Computed values

Y<sub>2</sub>C<sub>2</sub>Te(101) surface (C2/c)
functional: r2SCAN
work function: 3.08 eV

TiVP(210) surface (Pnma)
functional: r2SCAN
work function: 4.20 eV

SrPt2 (Fd-3m), (331) surface
functional: r2SCAN+rVV10
work function: 3.19 eV

A15 V3Sb (Pm-3n), (210) surface
functional: r2SCAN
work function: 4.21 eV

CaMg<sub>4</sub>Sn<sub>2</sub>(201) surface (P4<sub>2</sub>/mnm)
functional: r2SCAN
work function: 3.68 eV

Sc<sub>2</sub>HfN<sub>3</sub>(10-12) surface (P-3m1)
functional: r2SCAN
work function: 2.02 eV

Li<sub>3</sub>Nb<sub>6</sub>O<sub>11</sub>(0001) surface (P-3m1)
functional: r2SCAN
work function: 3.28 eV

Na<sub>13</sub>Cd<sub>2</sub>(1-10) surface (P-1)
functional: r2SCAN+rVV10
work function: 2.73 eV

CoNi<sub>4</sub>Be(103) surface (P4/mmm)
functional: r2SCAN
work function: 5.04 eV

Hf<sub>3</sub>GeC(011) surface (Cmcm)
functional: r2SCAN
work function: 3.75 eV

Sc<sub>3</sub>MgAu<sub>4</sub>(11-20) surface (R-3m)
functional: r2SCAN
work function: 3.77 eV

Tb<sub>2</sub>RhAl<sub>3</sub>(11-20) surface (P6<sub>3</sub>/mmc)
functional: r2SCAN
work function: 3.59 eV

Ni<sub>3</sub>Be<sub>2</sub>Si(10-12) surface (P-3m1), NM calculation
functional: PBEsol
work function: 5.13 eV

ZrZn(221) surface (Pm-3m)
functional: r2SCAN
work function: 3.67 eV

SrPd<sub>8</sub>Cu<sub>4</sub>(310) surface (I4/mmm)
functional: r2SCAN
work function: 4.46 eV

Cs<sub>4</sub>O(110) surface (I4<sub>1</sub>/amd)
functional: r2SCAN+rVV10
work function: 1.66 eV